{"compound": "BeSnP₂ (beryllium tin phosphide)", "space_group": "I4̄2d", "method": "DFT (r2SCAN)", "electronic permittivity by r2SCAN": 9.81}
{"compound": "bismuth niobate", "space_group": "Pnna", "system": "gap: HSE06, wavelength: 365, thickness: 500", "method": "r2SCAN with independent particles and HSE06's gap, at long wavelengths", "long-wave refractive index by independent particles": 2.26, "long-wave birefringence by independent particles": 0.028}